Simulation summary

Task: estimate the DFT-PBEsol result for a vacancy–C defect pair (V_Al–Cᵢ) in tantalum trialuminide (Al₃Ta) (I4/mmm) (Al vacancy at Wyckoff 2b, D0_22 structure) (remark: not checked against measurements).
Answer: formation energy relative to that of C's most stable site (extreme Al-rich limit, where a native defect costs no energy) 1.00 eV, formation energy relative to that of C's most stable site (extreme Ta-rich limit, where a native defect costs no energy) 0.24 eV and formation energy relative to that of C's most stable site (chemical potentials midway between their two extremes) 0.62 eV

Task: estimate the DFT-PBEsol result for a vacancy–C defect pair (v_V–Cᵢ) in vanadium trialuminide (Al₃V) (I4/mmm) (Al3Ti-type structure) (remark: not checked against measurements; probably only metastable against splitting into two defects).
Answer: formation energy relative to that of C's most stable site (extreme Al-rich limit, where a native defect costs no energy) 0.57 eV, formation energy relative to that of C's most stable site (extreme V-rich limit, where a native defect costs no energy) 2.82 eV and formation energy relative to that of C's most stable site (chemical potentials midway between their two extremes) 1.69 eV

Task: estimate the DFT-r2SCAN result for a vacancy–C defect pair (V_Y–Cᵢ) in Al₃Y (P6₃/mmc) (remark: not checked against measurements; probably only metastable against splitting into two defects).
Answer: formation energy relative to that of C's most stable site (extreme Al-rich limit, where a native defect costs no energy) 1.13 eV, formation energy relative to that of C's most stable site (extreme Y-rich limit, where a native defect costs no energy) 4.67 eV and formation energy relative to that of C's most stable site (chemical potentials midway between their two extremes) 2.90 eV